pristine RuAl (110) facet, surface Ru atom (bonded to 6 Al and 4 Ru, and to N of the adsorbate; 0.3 Å above the adsorbate-free surface's top heavy atom; one of 2 alike) beside intact adsorbed ZrCp(NMe2)3, surface coverage 1.00 nm⁻²
functional: r2SCAN+rVV10
min. Ru-Al bond distance: 2.57 angstrom
length of the longest ruthenium–aluminum bond: 2.73 angstrom
minimum Ru–Ru bond length: 2.90 angstrom
largest bonded Ru–Ru distance: 3.16 angstrom
interatomic distance of the Ru-N bond (substrate to adsorbate): 2.21 angstrom